Q: What does r²SCAN give for sodium on the hafnium site (Na(Hf)) in monoclinic hafnium(IV) oxide (charge -3, atom: Hf with 7 O at 1.97 to 2.32 Å, 3.2 Å from the defect)?
A: The net Bader charge on Hf in the ground state is 2.63 e and the Hf Bader charge variation ΔQ with respect to the perfect lattice is -0.03 e.

Task: estimate the r²SCAN result for F on O's site next to Hf on Si's site in alpha-quartz SiO2 [P3221] (charge -1, atom: Hf with 3 O at 1.95 to 2.00 Å and 1 F at 1.97 Å, part of the defect).
Answer: net Bader charge on Hf in the ground state 2.48 e

Q: What does r²SCAN on r²SCAN+rVV10 geometries give for a Hf atom (bonded to 4 Cl, and to 3 O of the surface) of intact adsorbed HfCl4 on hydroxylated α-Al2O3(0001), with 15.3 bridging OH per nm² (coverage 0.73 per nm²)?
A: The Hf Bader charge (ground state) is 2.53 e, the final-state Bader charge of Hf, including the core-hole charge is 2.54 e and the Bader electron gain ΔN of the adsorbate in response to core ionization (overestimates the transferred charge) is 0.32.

Q: What does r²SCAN on r²SCAN+rVV10 geometries give for a Hf atom (bonded to 10 C and 2 Cl, and to 2 Mo of the surface) of intact adsorbed HfCp2Cl2 on bare Mo(110) (coverage 0.89 per nm²) (remark: at best metastable, as a reacted form is lower)?
A: The Hf Bader charge (ground state) is 1.91 e, the final-state Bader charge of Hf, including the core-hole charge is 1.55 e and the Bader electron gain ΔN of the adsorbate in response to core ionization (overestimates the transferred charge) is 1.09.

Q: What does r²SCAN on r²SCAN+rVV10 geometries give for a Hf atom (in C4H14HfN3; bonded to 3 N, and to 2 N of the surface) of the adsorbed product of the step N-Hf(NMe2)3* + NH3 → N-Hf(NH2)(NMe2)2* + HNMe2 (earlier: Hf(NMe2)4 binds at N-H and loses NMe2 as HNMe2) on (0001) surface of β-Si3N4 with NH2 and NH coverages of 6.0 and 6.0 nm⁻² (surface coverage 0.67 nm⁻²) (remark: the product may have lower forms)?
A: The Hf Bader charge (ground state) is 2.41 e, the final-state Bader charge of Hf, including the core-hole charge is 2.42 e and the Bader electron gain ΔN of the adsorbate in response to core ionization (overestimates the transferred charge) is 0.35.

Q: What does r²SCAN give for a Hf atom (bonded to 6 O at 2.03 to 2.33 Å; 2.9 Å into the monoclinic HfO2(010) from the electrode's outer plane) in a stack of monoclinic HfO2(010) between Mo(110) electrodes (remark: one small model of the interface)?
A: The Hf Bader charge (ground state) is 2.46 e and the core-hole-induced increase in on-site electron occupation for bands within about 1 eV of EF is 0.37.

Task: estimate the r²SCAN result for a Hf atom (bonded to 5 O at 2.00 to 2.14 Å and 1 F at 2.06 Å; bonded to the added F; 3.1 Å into the amorphous HfO2 from the electrode's outer plane) at interstitial F (2.5 Å into the amorphous HfO2 from the electrode's outer plane) in a stack of TiN(001)/amorphous HfO2/TiN(001) with an excess of 5.2 O atoms nm⁻² (remark: one small model of the interface; the stack has a lower, rebuilt form; includes a wider rearrangement of the stack; atoms move off their sites).
Answer: Hf Bader charge (ground state) 2.72 e and core-hole-induced increase in on-site electron occupation for bands within about 1 eV of EF 0.12

Task: estimate the r²SCAN result for N on O's site next to W on Hf's site in HfZrO4 [Pc] (polar orthorhombic phase, Hf and Zr in alternate (001) planes, charge +1, on the O site with 2 Hf at 2.04 to 2.13 Å and 1 Zr at 2.17 Å).
Answer: Bader charge of one Hf atom 3.0 Å from the defect center 2.64 e, average net Bader charge of 2 oxygen atoms at a distance of 3.1 Å from the defect centre -1.31 e, Bader charge of one O atom 3.2 Å from the defect center -1.32 e, Bader charge of one O atom 3.4 Å from the defect center -1.34 e, Bader charge of one Zr atom 3.5 Å from the defect center 2.68 e and average net Bader charge of 2 oxygen atoms at a distance of 3.5 Å from the defect centre -1.33 e

Q: What does r²SCAN on r²SCAN+rVV10 geometries give for a Hf atom (bonded to 3 N and 5 C) of intact adsorbed HfCp(NMe2)3 on pristine iridium (111) substrate (surface coverage 0.98 nm⁻²)?
A: The Hf Bader charge (ground state) is 2.21 e, the final-state Bader charge of Hf, including the core-hole charge is 1.99 e and the Bader electron gain ΔN of the adsorbate in response to core ionization (overestimates the transferred charge) is 0.94.

Q: What does r²SCAN on r²SCAN+rVV10 geometries give for a Hf atom (bonded to 3 N and 5 C) of intact adsorbed HfCp(NMe2)3 on pristine rhodium (111) substrate (surface coverage 1.01 nm⁻²)?
A: The Hf Bader charge (ground state) is 2.18 e, the final-state Bader charge of Hf, including the core-hole charge is 1.94 e and the Bader electron gain ΔN of the adsorbate in response to core ionization (overestimates the transferred charge) is 0.98.

Task: estimate the r²SCAN on r²SCAN+rVV10 geometries result for a Hf atom (in C9H24HfN3; bonded to 3 N, and to 2 Ge of the surface) of the adsorbed product of the step Hf(NEtMe)4 → Hf(NEtMe)3* + NEtMe* on p(2×2) asymmetric-dimer reconstruction of clean Ge(100) (surface coverage 0.78 nm⁻²) (remark: the product may have lower forms).
Answer: Hf Bader charge (ground state) 2.06 e

Task: estimate the r²SCAN result for a vacancy of Si in HfSiO4 [I41/amd] (charge -4, atom: Hf with 8 O at 2.05 to 2.32 Å, 2.8 Å from the defect).
Answer: net Bader charge on Hf in the ground state 2.67 e and Hf Bader charge variation ΔQ with respect to the perfect lattice -0.07 e